DFT results

With DFT-r2SCAN, we obtain for MnFeZn2 [I4/mmm, #139] (remark: metallic, and in good metals electrons carry most of the heat) a bulk over shear modulus of 1.85, a longitudinal sound speed of 5.10 km/s, a transverse sound speed of 2.86 km/s, a mean sound speed of 3.18 km/s, a Debye temperature of 402 K and a minimum lattice thermal conductivity of 1.1 W/(m K).
Calculations on Rb3CuF7 [P4/mbm, #127] with DFT-r2SCAN yield a mean Bader basin volume (Rb) of 24.8 Å³, a mean Bader basin volume (Cu) of 6.4 Å³ and a mean Bader basin volume (F) of 14.9 Å³.
With DFT-r2SCAN, we obtain for Ag2ZnAl [P4/mmm, #123] a field gradient Vzz (Ag) of 0.38 ×10²¹ V/m², a field gradient's asymmetry (Ag) of 0.03, a field gradient Vzz (Zn) of -0.49 ×10²¹ V/m², a field gradient's asymmetry (Zn) of 0.00, a quadrupole coupling size (Zn) of 1.45 MHz and a highest NQR line (Zn) of 0.436 MHz.
With DFT-r2SCAN, we obtain for the 99Ru Mössbauer effect in NbV4Ru5 [P4/mmm, #123] a mean isomer shift against Ru metal of 0.09 mm/s.
With r2SCAN shifted to the HSE06 gap+SOC, we obtain for Li2Bi(CO3)(PO4) [P2_1, #4] an onset of direct absorption at 1 per μm of 4.40 eV, a calculated onset above band gap of 0.06 eV, an onset of direct absorption at 10 per μm of 4.41 eV, a direct absorption at 589 nm of 0.00 per μm and an efficiency of an ideal solar cell 0.5 μm thick by direct absorption of 0.0 %.
Calculations on MnAu6In [C2/m, #12] with DFT-r2SCAN yield a quadrupole coupling size (In) of 57.7 MHz and a highest NQR line (In) of 9.38 MHz.
Calculations on Li8Pr7Ge10 [Cmmm, #65] with DFT-r2SCAN yield a shear modulus of 49.0 GPa, a Young's modulus of 117 GPa, a Poisson ratio of 0.19, a density of 5.63 g/cm³, a hydrostatic bulk modulus of 62.5 GPa and a universal anisotropy index of 0.30.
Calculations on CuAl5Se8 [C2] with DFT-r2SCAN yield a calculated least direct gap of 1.60 eV.
With DFT-r2SCAN, we obtain for CuOsF6 [R-3, #148] a magnetisation of 0.34 T.
With DFT-r2SCAN, we obtain for Ba2Pd4PtSn3 [P-4m2, #115] a mean Bader charge (Ba) of 1.29 e, a mean Bader charge (Pd) of -0.66 e, a mean Bader charge (Pt) of -0.74 e and a mean Bader charge (Sn) of 0.27 e.
Calculations on C10H15CuN3O4 [P-1, #2] with r2SCAN+rVV10 yield an electrons per atom (filled shells, C 2p) of 2.6, a band centre from the valence band top (filled shells, C 2p) of -5.39 eV, an electrons per atom (filled shells, O 2p) of 4.7 and a band centre from the valence band top (filled shells, O 2p) of -4.27 eV.
Calculations on Mg4Pt7Si6 [Im-3m, #229] with DFT-r2SCAN yield a bulk modulus of 161 GPa.
With DFT-r2SCAN, we obtain for Sc2ZrTiO [P4/mmm, #123] a mean Bader charge (Sc) of 1.15 e, a mean Bader charge (Zr) of 0.13 e, a mean Bader charge (Ti) of -0.87 e and a mean Bader charge (O) of -1.56 e.
With DFT-r2SCAN, we obtain for ordered In0.75Ga0.25 [Cmcm, #63] a mean Bader charge (In) of 0.07 e and a mean Bader charge (Ga) of -0.22 e.
Calculations on Hf4VZn3 [P4/mmm, #123] with DFT-r2SCAN yield a mean Bader charge (Hf) of 0.94 e, a mean Bader charge (V) of -0.49 e and a mean Bader charge (Zn) of -1.09 e.
With DFT-r2SCAN, we obtain for Y2PdAu [Amm2, #38] a field gradient Vzz (Pd) of -6.31 ×10²¹ V/m², a field gradient's asymmetry (Pd) of 0.17, a quadrupole coupling size (Pd) of 101 MHz and a highest NQR line (Pd) of 30.0 MHz.